Compound & System & Method & Remark & Lower limit of log10 of the uptake rate on Cl-terminated SiGe over that on SiO2 (400 °C) & Lower limit of log10 of the uptake rate on Cl-terminated SiGe over that on SiO2 (500 °C) & Lower limit of log10 of the uptake rate on Cl-terminated SiGe over that on SiO2 (600 °C) & Upper limit of log10 of the uptake rate on Cl-terminated SiGe over that on SiO2 (400 °C) & Upper limit of log10 of the uptake rate on Cl-terminated SiGe over that on SiO2 (500 °C) & Upper limit of log10 of the uptake rate on Cl-terminated SiGe over that on SiO2 (600 °C) \\
\hline
Si0.5Ge0.5(100)-(2×1), with one Cl on each dimer atom versus amorphous SiO2 with 4.1 OH per nm² & initial uptake of methylsilane with no inhibitor, gas-phase precursor at a pressure of 10 Pa & transition-state theory on HSE06-D3(BJ)//r2SCAN+rVV10 (no better than guessing on published processes) & r2SCAN+rVV10 missed its lab check on sticking probabilities; first steps on ideal surfaces, not a film's selectivity; one patch of a glass that a learned potential made; the limits are for a further step that takes 1 s or no time; the slab has a lower form; this approach missed its lab check on selectivity & -7.6 & -8.3 & -8.8 & 0.5 & 0.5 & 0.5 \\